Relaxed structures from a DFT study of these cases:
- an O dangling bond (backed by two Al) with Cl in place of the O near the interface of amorphous Al2O3 on monolayer WSe2
- an O dangling bond (backed by two Al) near the interface of amorphous Al2O3 on monolayer WSe2

They can include metastable forms and reference structures, such as a clean host or a free molecule. Learned potentials proposed many of the starting structures, and made any amorphous part.

A periodic cell (Al64H7O100Se32W16, net moment 1 μB), relaxed in HSE06+D3(BJ):
219
Lattice="13.1978 0 0 0 11.4296 0 0 0 19.3007" pbc="T T T"
Se 3.947 0.874 1.636
Se 7.259 0.885 1.644
Se 0.635 6.581 1.649
Se 3.945 6.559 1.617
Se 7.261 6.572 1.633
Se 2.288 9.443 1.629
Se 5.597 9.449 1.611
Se 8.91 9.449 1.636
Se 0.659 0.862 1.671
Se 10.556 0.885 1.675
Se 2.292 3.721 1.655
Se 5.6 3.718 1.654
Se 8.897 3.739 1.679
Se 12.191 3.755 1.711
Se 10.548 6.604 1.688
Se 12.199 9.453 1.653
W 0.662 2.769 3.33
W 3.943 2.767 3.308
W 7.249 2.779 3.32
W 10.541 2.789 3.337
W 2.295 5.634 3.297
W 5.602 5.635 3.292
W 8.894 5.637 3.326
W 12.202 5.654 3.34
W 0.652 8.481 3.301
W 3.95 8.47 3.257
W 7.241 8.489 3.269
W 10.553 8.512 3.317
W 2.312 11.348 3.302
W 8.893 11.345 3.304
W 12.21 11.349 3.322
W 5.601 11.352 3.284
Se 3.949 6.585 4.938
Se 2.328 9.424 4.924
Se 5.58 9.433 4.914
Se 8.87 9.432 4.939
Se 0.675 0.861 4.974
Se 3.958 0.86 4.961
Se 7.239 0.865 4.959
Se 10.543 0.864 4.965
Se 2.307 3.735 4.976
Se 5.589 3.735 4.961
Se 8.886 3.734 4.992
Se 12.206 3.736 4.991
Se 0.664 6.589 4.977
Se 7.233 6.605 4.953
Se 10.544 6.611 4.981
Se 12.214 9.446 4.969
H 9.546 6.313 7.545
H 1.458 9.378 7.504
O 12.347 0.598 7.716
H 7.442 8.467 7.826
O 6.966 9.312 7.824
O 1.478 10.337 7.772
O 9.713 10.265 7.782
O 1.388 2.27 7.912
O 1.332 7.746 7.922
O 9.458 5.455 7.957
Al 10.637 0.385 8.108
O 6.854 6.088 8.143
O 4.238 7.475 8.092
O 9.111 1.131 8.216
O 6.617 0.42 8.293
O 11.679 3.283 8.338
O 7.079 3.368 8.297
O 12.031 6.07 8.328
O 4.295 1.91 8.366
O 12.138 8.995 8.355
Al 8.035 10.862 8.388
Al 12.968 2.192 8.466
O 4.389 4.689 8.506
Al 5.304 8.895 8.508
Al 12.972 7.422 8.649
O 4.233 10.273 8.597
Al 13.029 10.556 8.596
Al 5.386 3.264 8.704
Al 10.953 4.79 8.826
Al 7.942 4.939 8.82
Al 5.346 6.277 8.894
Al 2.659 7.343 8.912
Al 5.048 0.383 8.963
Al 2.619 1.998 9.034
Al 8.268 2.328 9.101
Al 10.586 9.432 9.07
Al 2.434 10.243 9.354
O 9.312 3.696 9.529
O 11.338 11.03 9.67
O 2.27 5.857 9.79
O 5.918 7.961 9.832
O 9.759 8.189 9.878
O 2.705 0.462 9.965
Al 3.538 4.634 10.124
O 0.711 10.151 10.081
O 8.373 10.457 10.114
O 13.139 1.739 10.231
O 2.881 8.646 10.179
O 2.476 3.176 10.393
O 5.334 3.304 10.508
O 0.074 7.422 10.475
O 7.744 1.703 10.627
O 10.65 5.486 10.648
O 4.881 5.841 10.631
O 5.093 0.585 10.707
O 7.592 4.993 10.659
Al 0.996 5.983 11.076
Al 8.55 8.934 11.125
Al 11.953 0.7 11.154
Al 9.235 4.421 11.226
O 0.06 4.446 11.25
Al 10.713 7.236 11.267
Al 8.561 0.259 11.442
Al 13.17 9.174 11.363
Al 6.141 1.782 11.498
Al 0.909 2.792 11.467
Al 5.754 7.65 11.507
Al 3.509 0.571 11.626
Al 5.998 4.699 11.553
O 10.235 0.908 11.665
O 11.443 8.844 11.7
O 9.095 7.425 11.974
Al 2.983 8.628 11.956
O 6.915 8.9 12.012
O 10.434 3.457 12.157
Al 11.725 4.701 12.165
O 12.601 10.803 12.269
O 2.036 6.166 12.431
O 3.594 10.323 12.369
O 7.06 0.403 12.533
O 1.864 0.971 12.516
O 1.308 8.833 12.529
O 9.075 10.066 12.494
O 12.546 1.819 12.646
O 6.591 3.242 12.622
O 6.432 6.329 12.612
O 4.375 7.766 12.614
O 11.667 6.449 12.653
O 4.295 1.851 12.769
O 1.796 3.424 13.031
O 4.519 4.728 13.011
O 8.73 5.078 13.112
Al 8.093 6.717 13.136
Al 10.848 9.998 13.061
Al 10.593 1.902 13.221
Al 0.319 0.484 13.455
Al 7.399 9.637 13.583
Al 2.64 5.082 13.669
O 8.727 2.181 13.784
Al 7.92 3.731 13.829
O 12.222 4.261 13.819
Al 4.999 6.427 13.774
Al 2.741 1.928 13.851
Al 5.188 3.171 13.882
O 10.795 0.067 14.052
Al 7.497 0.981 14.11
Al 3.953 10.355 14.092
Al 0.492 3.524 14.335
Al 11.816 7.058 14.274
O 7.899 8.01 14.329
Al 1.191 8.96 14.26
O 10.994 8.68 14.364
O 5.583 9.95 14.587
O 0.509 10.534 14.69
O 3.333 0.433 14.829
O 0.944 1.842 14.83
O 6.562 4.276 14.828
O 3.569 6.166 14.803
O 2.887 9.088 14.818
O 7.926 10.865 14.78
O 6.135 1.782 14.903
O 3.663 3.167 14.923
O 0.227 7.636 14.92
O 10.993 2.306 14.982
O 1.418 4.881 14.995
Al 11.232 4.05 15.316
O 5.86 6.915 15.417
O 11.132 5.94 15.475
Al 10.647 0.635 15.726
O 9.47 4.174 15.963
Al 7.58 7.623 16.062
Al 10.583 8.932 16.1
O 12.832 3.593 16.236
Al 4.412 6.415 16.306
O 8.992 1.188 16.436
Al 5.784 10.149 16.354
O 12.257 0.497 16.531
Al 6.645 4.692 16.517
O 9.426 7.694 16.507
O 9.936 10.456 16.529
Al 0.216 10.558 16.506
Al 8.252 10.905 16.524
Al 3.228 0.515 16.593
Al 0.276 1.83 16.615
Al 3.05 8.955 16.624
Al 6.099 1.759 16.671
Al 3.645 3.478 16.674
Al 0.92 4.813 16.672
Al 9.683 5.925 16.668
Al 0.208 7.798 16.735
O 7.185 9.205 16.795
O 7.787 5.969 16.856
O 12.174 9.058 16.869
O 4.086 10.383 16.931
O 1.526 0.503 17.049
Al 8.994 2.816 17.018
O 4.874 4.783 16.958
O 1.365 9.162 16.985
O 6.61 0.145 17.063
O 4.346 1.863 17.13
O 7.172 3.097 17.229
O 2.081 3.681 17.349
O 3.768 7.597 17.318
O 0.407 6.264 17.437
O 10.505 5.51 18.175
H 11.421 5.801 18.194
O 10.222 2.871 18.27
O 12.808 2.162 18.389
H 11.82 2.367 18.355
H 10.409 3.829 18.413
H 0.026 2.882 18.873

A periodic cell (Al64ClH7O99Se32W16), relaxed in r2SCAN+rVV10:
219
Lattice="13.1978 0 0 0 11.4296 0 0 0 19.3007" pbc="T T T"
Se 4.336 6.727 1.439
Se 2.669 9.628 1.438
Se 5.993 9.631 1.423
Se 1.031 1.052 1.511
Se 4.323 1.06 1.466
Se 7.639 1.069 1.477
Se 10.922 1.06 1.53
Se 2.67 3.898 1.489
Se 5.984 3.897 1.489
Se 9.268 3.925 1.547
Se 7.649 6.745 1.472
Se 1.017 6.76 1.499
Se 10.93 6.78 1.53
Se 9.29 9.629 1.471
Se 12.568 9.643 1.487
Se 12.559 3.947 1.568
W 2.688 0.096 3.138
W 5.976 0.1 3.118
W 2.696 5.806 3.141
W 5.983 5.81 3.139
W 1.034 8.683 3.132
W 4.344 8.651 3.069
W 7.624 8.667 3.111
W 9.263 0.095 3.156
W 12.581 0.104 3.177
W 1.036 2.958 3.182
W 4.325 2.954 3.153
W 7.62 2.954 3.178
W 10.911 2.961 3.203
W 9.277 5.825 3.19
W 12.571 5.837 3.204
W 10.928 8.683 3.166
Se 2.735 9.593 4.741
Se 1.048 1.048 4.831
Se 4.335 1.038 4.808
Se 7.603 1.034 4.822
Se 10.904 1.037 4.844
Se 2.689 3.912 4.836
Se 5.964 3.916 4.828
Se 1.061 6.785 4.803
Se 4.342 6.778 4.785
Se 7.607 6.788 4.817
Se 5.958 9.615 4.755
Se 9.245 9.611 4.796
Se 12.588 9.625 4.826
Se 9.257 3.911 4.863
Se 12.582 3.912 4.866
Se 10.92 6.795 4.863
H 1.303 7.341 7.027
H 9.474 6.178 7.418
Cl 1.671 10.419 7.528
O 12.302 0.521 7.746
H 7.41 8.421 7.738
O 6.922 9.257 7.834
O 9.658 10.229 7.81
O 9.379 5.375 7.936
O 1.324 2.279 7.977
O 1.237 7.426 7.997
Al 10.58 0.364 8.118
O 6.776 6.044 8.113
O 9.04 1.083 8.249
O 4.173 7.42 8.176
O 6.541 0.371 8.318
O 7.001 3.317 8.328
O 4.216 1.825 8.427
O 11.54 3.132 8.383
O 11.953 5.907 8.386
O 12.07 8.897 8.413
Al 7.969 10.821 8.386
Al 12.903 2.125 8.496
O 4.327 4.633 8.539
Al 5.316 8.808 8.59
Al 5.307 3.192 8.707
Al 12.922 10.497 8.682
Al 7.86 4.904 8.809
Al 12.786 7.3 8.754
Al 10.816 4.657 8.852
Al 5.301 6.197 8.934
O 4.246 10.146 8.903
Al 2.653 7.167 9.031
Al 5.007 0.325 9.062
Al 2.535 1.898 9.092
Al 8.197 2.284 9.127
Al 10.491 9.376 9.097
O 9.229 3.667 9.556
Al 2.502 10.1 9.699
O 11.294 10.954 9.703
O 2.207 5.679 9.859
O 5.944 7.856 9.891
O 9.654 8.141 9.912
O 2.633 0.397 10.075
O 0.694 9.991 10.085
O 8.257 10.423 10.132
Al 3.537 4.474 10.197
O 13.074 1.647 10.268
O 2.762 8.378 10.344
O 2.421 3.06 10.48
O 5.22 3.321 10.544
O 0.032 7.317 10.506
O 7.673 1.696 10.669
O 7.496 4.977 10.665
O 10.541 5.446 10.692
O 4.774 5.827 10.682
O 5.04 0.633 10.779
Al 0.886 5.829 11.069
Al 8.397 8.902 11.15
Al 11.857 0.663 11.194
O 13.166 4.342 11.305
Al 9.116 4.382 11.271
Al 10.58 7.194 11.316
Al 13.083 9.145 11.441
Al 8.456 0.215 11.481
Al 0.866 2.657 11.548
Al 6.096 1.793 11.575
Al 5.935 4.699 11.608
Al 5.62 7.632 11.572
Al 3.461 0.582 11.712
O 10.139 0.854 11.683
O 11.355 8.797 11.731
O 8.971 7.412 12.021
Al 2.655 7.903 12.097
O 6.764 8.897 12.07
O 10.325 3.406 12.178
Al 11.612 4.652 12.189
O 12.555 10.768 12.278
O 1.985 6.217 12.431
O 3.485 10.375 12.386
O 1.725 1.047 12.544
O 8.96 10.031 12.509
O 6.969 0.402 12.591
O 1.168 8.737 12.623
O 12.415 1.776 12.692
O 6.514 3.26 12.685
O 6.343 6.298 12.67
O 11.577 6.414 12.684
O 4.275 7.694 12.74
O 4.19 1.881 12.852
O 1.704 3.465 13.094
O 4.403 4.719 13.067
O 8.649 5.058 13.148
Al 10.702 9.941 13.101
Al 10.482 1.861 13.247
Al 8 6.691 13.2
Al 0.207 0.466 13.51
Al 7.202 9.6 13.661
O 8.632 2.157 13.806
O 12.104 4.228 13.844
Al 2.578 5.025 13.759
Al 2.642 1.919 13.93
Al 5.101 3.161 13.942
Al 4.946 6.375 13.885
Al 7.889 3.741 13.991
O 10.69 0.017 14.084
Al 3.814 10.291 14.072
Al 7.417 0.957 14.183
Al 11.701 7.021 14.316
Al 1.061 8.954 14.35
Al 0.382 3.535 14.396
O 7.758 7.973 14.393
O 10.857 8.635 14.405
O 5.451 9.893 14.637
O 0.382 10.529 14.748
O 7.804 10.812 14.825
O 3.216 0.395 14.872
O 0.848 1.847 14.877
O 6.437 4.298 14.892
O 3.468 6.142 14.87
O 2.759 9.047 14.888
O 6.043 1.779 14.959
O 10.871 2.27 15.013
O 3.548 3.188 14.986
O 1.287 4.921 15.041
O 0.096 7.612 14.995
Al 11.098 4.011 15.331
O 10.975 5.891 15.486
O 5.734 6.902 15.534
Al 10.527 0.605 15.764
O 9.238 4.13 15.855
Al 7.45 7.597 16.141
Al 10.451 8.912 16.15
O 12.697 3.589 16.252
O 8.822 1.155 16.402
Al 4.267 6.392 16.403
Al 5.642 10.109 16.415
Al 3.107 0.471 16.641
O 12.136 0.495 16.567
Al 6.502 4.673 16.604
O 9.301 7.667 16.555
O 9.811 10.441 16.581
Al 0.086 10.552 16.583
Al 8.115 10.863 16.578
Al 5.967 1.726 16.731
Al 0.183 1.828 16.67
Al 0.772 4.803 16.725
Al 9.534 5.894 16.674
Al 2.912 8.931 16.7
Al 3.509 3.445 16.752
Al 0.068 7.784 16.818
O 7.667 5.935 16.929
O 12.035 9.047 16.921
O 7.061 9.18 16.857
Al 8.841 2.779 16.992
O 4.73 4.757 17.045
O 1.226 9.147 17.048
O 3.958 10.346 17.003
O 6.473 0.111 17.108
O 1.405 0.471 17.093
O 4.214 1.832 17.173
O 7.04 3.07 17.279
O 1.907 3.612 17.36
O 3.586 7.555 17.409
O 0.231 6.235 17.504
O 10.156 2.817 18.138
O 10.388 5.406 18.133
H 11.299 5.727 18.177
H 11.697 2.31 18.327
H 10.343 3.776 18.326
O 12.697 2.136 18.4
H 13.062 2.878 18.908

A periodic cell (Al64ClH7O99Se32W16), relaxed in r2SCAN+rVV10:
219
Lattice="13.1978 0 0 0 11.4296 0 0 0 19.3007" pbc="T T T"
Se 4.404 1.147 1.449
Se 4.418 6.814 1.424
Se 2.751 9.714 1.421
Se 6.073 9.716 1.408
Se 1.111 1.137 1.492
Se 10.997 1.14 1.516
Se 7.718 1.154 1.46
Se 2.752 3.985 1.47
Se 6.064 3.984 1.472
Se 9.346 4.008 1.532
Se 12.642 4.026 1.542
Se 1.1 6.847 1.478
Se 7.729 6.83 1.455
Se 11.009 6.86 1.504
Se 9.368 9.714 1.451
Se 12.65 9.728 1.466
W 2.768 0.183 3.119
W 6.057 0.186 3.101
W 9.341 0.179 3.139
W 4.406 3.041 3.136
W 2.777 5.892 3.123
W 6.064 5.896 3.124
W 4.425 8.739 3.055
W 1.115 8.769 3.114
W 7.704 8.752 3.095
W 11.008 8.765 3.14
W 12.661 0.188 3.158
W 1.117 3.042 3.163
W 7.699 3.038 3.161
W 10.993 3.045 3.183
W 9.358 5.91 3.17
W 12.652 5.919 3.178
Se 2.814 9.683 4.726
Se 6.041 9.702 4.739
Se 1.128 1.132 4.815
Se 4.415 1.125 4.791
Se 7.683 1.118 4.807
Se 10.984 1.122 4.825
Se 2.768 3.998 4.817
Se 6.044 4.002 4.812
Se 9.339 3.995 4.844
Se 12.662 3.997 4.844
Se 1.139 6.87 4.782
Se 4.423 6.864 4.769
Se 7.689 6.873 4.801
Se 11.003 6.878 4.84
Se 9.329 9.694 4.776
Se 12.664 9.707 4.803
H 1.285 7.349 7.027
H 9.443 6.163 7.422
Cl 1.643 10.393 7.522
O 12.273 0.503 7.75
H 7.381 8.401 7.738
O 6.893 9.238 7.836
O 9.63 10.212 7.816
O 9.351 5.361 7.94
O 1.296 2.261 7.979
O 1.211 7.405 7.998
Al 10.554 0.346 8.132
O 6.749 6.028 8.114
O 4.145 7.402 8.178
O 6.515 0.353 8.318
O 9.014 1.066 8.254
O 6.974 3.3 8.33
O 4.189 1.808 8.429
O 11.513 3.116 8.384
O 11.925 5.89 8.389
O 12.044 8.878 8.411
Al 7.941 10.803 8.39
Al 12.876 2.108 8.498
O 4.301 4.615 8.541
Al 5.288 8.79 8.592
Al 5.28 3.174 8.71
Al 12.897 10.477 8.681
Al 7.832 4.888 8.811
Al 12.76 7.282 8.754
Al 10.788 4.64 8.854
Al 5.274 6.179 8.936
O 4.219 10.128 8.903
Al 2.626 7.149 9.034
Al 4.981 0.308 9.063
Al 2.508 1.881 9.093
Al 8.17 2.268 9.13
Al 10.466 9.355 9.099
O 9.202 3.65 9.559
Al 2.475 10.081 9.697
O 11.268 10.934 9.708
O 2.18 5.661 9.862
O 5.916 7.839 9.894
O 9.627 8.123 9.915
O 2.606 0.379 10.075
O 0.668 9.973 10.084
O 8.227 10.406 10.136
Al 3.511 4.456 10.199
O 13.047 1.631 10.27
O 2.736 8.361 10.345
O 2.395 3.042 10.482
O 5.192 3.304 10.547
O 0.006 7.301 10.506
O 7.645 1.679 10.672
O 7.468 4.96 10.667
O 10.514 5.43 10.695
O 4.747 5.81 10.684
O 5.013 0.616 10.78
Al 0.859 5.813 11.071
Al 11.831 0.646 11.197
Al 8.371 8.886 11.153
O 13.139 4.326 11.306
Al 9.089 4.366 11.274
Al 10.554 7.178 11.319
Al 13.057 9.129 11.441
Al 8.429 0.199 11.484
Al 0.839 2.641 11.549
Al 6.068 1.776 11.578
Al 5.908 4.683 11.61
Al 5.594 7.616 11.575
Al 3.434 0.564 11.713
O 10.113 0.836 11.685
O 11.329 8.781 11.732
O 8.946 7.397 12.025
Al 2.629 7.888 12.099
O 6.738 8.881 12.073
O 10.298 3.389 12.179
Al 11.585 4.636 12.189
O 12.529 10.752 12.281
O 1.959 6.201 12.434
O 3.458 10.358 12.388
O 1.698 1.031 12.546
O 8.934 10.016 12.513
O 6.942 0.385 12.594
O 1.141 8.722 12.625
O 12.388 1.759 12.694
O 6.488 3.243 12.687
O 6.317 6.282 12.673
O 11.553 6.399 12.684
O 4.249 7.678 12.743
O 4.164 1.865 12.852
O 1.678 3.449 13.095
O 4.377 4.702 13.069
O 8.622 5.042 13.149
Al 10.677 9.926 13.103
Al 10.456 1.846 13.249
Al 7.974 6.676 13.203
Al 0.181 0.451 13.513
Al 7.178 9.585 13.663
O 8.605 2.141 13.808
O 12.078 4.213 13.844
Al 2.553 5.009 13.76
Al 2.616 1.903 13.931
Al 5.075 3.145 13.944
Al 4.92 6.359 13.888
Al 7.863 3.725 13.993
O 10.665 0.002 14.087
Al 3.789 10.275 14.074
Al 7.39 0.942 14.185
Al 11.677 7.006 14.317
Al 0.356 3.521 14.397
O 7.732 7.958 14.395
O 10.833 8.621 14.407
Al 1.035 8.94 14.352
O 5.426 9.878 14.639
O 0.356 10.514 14.752
O 7.779 10.798 14.828
O 3.191 0.379 14.873
O 0.823 1.833 14.879
O 6.41 4.284 14.894
O 3.442 6.126 14.872
O 2.733 9.032 14.89
O 6.017 1.764 14.961
O 10.845 2.256 15.014
O 3.522 3.172 14.987
O 1.262 4.907 15.042
O 0.07 7.597 14.998
Al 11.071 3.996 15.331
O 10.949 5.876 15.485
O 5.708 6.886 15.537
Al 10.503 0.591 15.767
O 9.212 4.117 15.856
Al 7.425 7.583 16.144
Al 10.427 8.898 16.151
O 12.67 3.576 16.251
O 8.799 1.142 16.407
Al 4.24 6.376 16.405
Al 5.618 10.095 16.416
Al 3.082 0.455 16.642
O 12.113 0.484 16.573
Al 6.475 4.66 16.606
O 9.275 7.654 16.555
O 9.787 10.427 16.583
Al 0.061 10.539 16.587
Al 8.091 10.85 16.581
Al 5.942 1.712 16.733
Al 0.163 1.817 16.672
Al 0.745 4.789 16.725
Al 9.51 5.881 16.674
Al 2.886 8.916 16.702
Al 3.482 3.429 16.753
Al 0.043 7.77 16.821
O 7.642 5.921 16.932
O 12.01 9.034 16.924
O 7.036 9.166 16.859
Al 8.816 2.766 16.993
O 4.703 4.742 17.047
O 3.933 10.331 17.004
O 6.449 0.097 17.11
O 1.381 0.457 17.095
O 1.201 9.133 17.052
O 4.188 1.817 17.174
O 7.014 3.056 17.28
O 1.879 3.593 17.359
O 3.557 7.539 17.41
O 0.207 6.221 17.507
O 10.133 2.812 18.135
O 10.37 5.404 18.133
H 11.283 5.721 18.169
H 11.681 2.307 18.327
H 10.322 3.772 18.318
O 12.68 2.137 18.401
H 13.046 2.884 18.902

A periodic cell (Al64ClH7O99Se32W16), relaxed in r2SCAN+rVV10:
219
Lattice="13.1978 0 0 0 11.4296 0 0 0 19.3007" pbc="T T T"
Se 5.941 9.532 1.448
Se 0.977 0.95 1.532
Se 4.269 0.959 1.49
Se 7.588 0.97 1.505
Se 2.619 3.801 1.512
Se 5.932 3.797 1.514
Se 4.281 6.627 1.463
Se 7.597 6.647 1.498
Se 0.964 6.66 1.516
Se 2.614 9.525 1.464
Se 9.239 9.533 1.499
Se 12.518 9.541 1.517
Se 10.872 0.964 1.555
Se 9.217 3.825 1.572
Se 12.503 3.854 1.597
Se 10.879 6.685 1.562
W 5.923 0 3.143
W 4.292 8.55 3.092
W 7.572 8.569 3.137
W 12.532 0.005 3.203
W 0.984 2.859 3.201
W 4.272 2.854 3.176
W 7.569 2.856 3.204
W 10.859 2.864 3.231
W 2.634 5.71 3.165
W 5.929 5.711 3.163
W 9.224 5.727 3.215
W 12.528 5.743 3.23
W 0.981 8.57 3.161
W 10.875 8.588 3.195
W 2.633 11.425 3.161
W 9.213 11.427 3.185
Se 4.279 0.938 4.832
Se 7.55 0.935 4.848
Se 1.006 6.678 4.849
Se 4.284 6.677 4.809
Se 7.554 6.689 4.841
Se 2.682 9.487 4.762
Se 5.903 9.513 4.78
Se 9.191 9.512 4.827
Se 10.857 0.938 4.872
Se 0.998 0.956 4.851
Se 2.635 3.815 4.857
Se 5.909 3.817 4.852
Se 9.204 3.815 4.891
Se 12.534 3.816 4.889
Se 10.871 6.696 4.887
Se 12.54 9.525 4.854
H 9.52 6.238 7.414
H 1.417 8.376 7.473
Cl 1.707 10.486 7.493
H 7.423 8.464 7.705
O 12.367 0.563 7.784
O 6.95 9.304 7.844
O 9.724 10.24 7.827
O 9.433 5.441 7.941
O 1.348 2.371 7.977
O 1.323 7.569 8.02
Al 10.646 0.37 8.108
O 6.812 6.057 8.088
O 9.096 1.093 8.232
O 4.229 7.498 8.218
O 6.569 0.39 8.349
O 7.046 3.344 8.307
O 4.258 1.875 8.414
O 11.579 3.191 8.393
O 12.031 5.957 8.416
Al 8.015 10.85 8.382
Al 12.934 2.175 8.502
O 4.366 4.688 8.533
O 12.188 8.959 8.468
Al 5.35 3.244 8.686
Al 5.369 8.867 8.661
Al 13.075 10.561 8.748
Al 7.907 4.937 8.792
Al 12.876 7.348 8.765
Al 10.868 4.718 8.853
Al 5.352 6.244 8.926
Al 5.03 0.376 9.096
Al 2.57 1.954 9.06
Al 8.258 2.317 9.085
Al 2.708 7.245 9.07
Al 10.586 9.406 9.109
O 4.309 10.167 9.135
O 9.263 3.711 9.531
O 11.366 10.981 9.728
O 2.217 5.72 9.826
O 6.048 7.853 9.897
O 9.715 8.181 9.908
O 2.673 0.496 10.072
O 8.281 10.449 10.128
Al 3.566 4.527 10.179
O 0.844 10.012 10.173
O 13.106 1.673 10.274
Al 2.721 10.142 10.275
O 2.47 3.099 10.494
O 5.273 3.387 10.526
O 0.066 7.333 10.539
O 2.864 8.319 10.486
O 7.762 1.74 10.643
O 7.528 5.013 10.655
O 10.568 5.472 10.688
O 4.791 5.885 10.688
O 5.073 0.776 10.798
Al 0.896 5.816 11.042
Al 8.401 8.915 11.116
Al 11.887 0.679 11.196
O 13.167 4.345 11.297
Al 9.137 4.402 11.256
Al 10.602 7.222 11.311
Al 8.495 0.235 11.466
Al 6.215 1.873 11.537
Al 13.124 9.148 11.457
Al 0.876 2.681 11.551
Al 5.971 4.741 11.604
Al 5.62 7.642 11.566
Al 3.476 0.833 11.671
O 10.168 0.859 11.689
O 11.388 8.816 11.755
O 8.976 7.433 11.99
O 6.763 8.925 12.049
O 10.336 3.424 12.167
Al 11.618 4.673 12.187
Al 2.644 7.757 12.173
O 3.42 10.488 12.163
O 12.597 10.788 12.279
O 1.986 6.127 12.442
O 1.721 1.109 12.53
O 8.962 10.037 12.506
O 7.011 0.456 12.557
O 1.203 8.706 12.646
O 12.414 1.797 12.7
O 6.544 3.3 12.681
O 6.358 6.323 12.671
O 11.572 6.43 12.689
O 4.291 7.729 12.777
O 4.157 1.977 12.883
O 1.693 3.485 13.111
O 4.426 4.752 13.074
Al 10.706 9.95 13.106
Al 10.494 1.881 13.242
O 8.675 5.092 13.152
Al 8.019 6.717 13.183
Al 0.211 0.493 13.508
Al 7.239 9.625 13.62
O 8.648 2.188 13.802
O 12.102 4.253 13.849
Al 2.61 4.984 13.806
Al 2.621 1.967 13.94
Al 5.124 3.203 13.935
Al 4.967 6.393 13.897
Al 3.791 10.315 13.912
O 10.695 0.027 14.086
Al 7.952 3.789 14.05
Al 7.426 0.994 14.163
Al 11.689 7.031 14.319
Al 0.375 3.562 14.409
O 7.768 7.996 14.376
O 10.851 8.647 14.415
Al 1.051 8.966 14.363
O 5.43 9.954 14.517
O 0.382 10.55 14.735
O 3.201 0.397 14.791
O 2.776 9.082 14.805
O 7.791 10.84 14.803
O 6.042 1.809 14.936
O 0.853 1.872 14.883
O 6.446 4.327 14.895
O 3.473 6.164 14.871
O 10.876 2.286 15.012
O 3.535 3.254 14.985
O 0.084 7.617 14.992
O 1.293 4.933 15.068
Al 11.094 4.024 15.333
O 10.954 5.899 15.488
O 5.734 6.932 15.535
Al 10.528 0.622 15.761
O 9.198 4.132 15.813
Al 7.447 7.622 16.123
Al 10.454 8.933 16.16
O 12.688 3.605 16.26
Al 5.64 10.154 16.302
O 8.814 1.171 16.382
Al 4.268 6.412 16.406
Al 3.107 0.475 16.573
O 12.141 0.513 16.56
Al 6.497 4.69 16.61
O 9.294 7.693 16.56
Al 2.934 8.953 16.626
O 9.804 10.461 16.578
Al 0.09 10.572 16.566
Al 8.106 10.882 16.557
Al 5.959 1.747 16.707
Al 0.191 1.845 16.677
Al 0.764 4.814 16.746
Al 9.519 5.919 16.669
Al 3.498 3.466 16.76
Al 0.071 7.797 16.812
O 7.038 9.213 16.794
O 7.662 5.957 16.918
O 12.043 9.069 16.925
O 3.969 10.366 16.927
Al 8.829 2.788 16.983
O 1.242 9.158 16.964
O 6.461 0.132 17.063
O 1.416 0.478 17.064
O 4.201 1.842 17.125
O 4.726 4.777 17.05
O 7.031 3.083 17.275
O 1.895 3.611 17.372
O 3.571 7.586 17.382
O 0.225 6.254 17.51
O 10.156 2.822 18.109
O 10.355 5.4 18.122
H 11.258 5.733 18.198
H 11.706 2.3 18.333
H 10.335 3.776 18.321
O 12.703 2.126 18.404
H 13.066 2.845 18.947
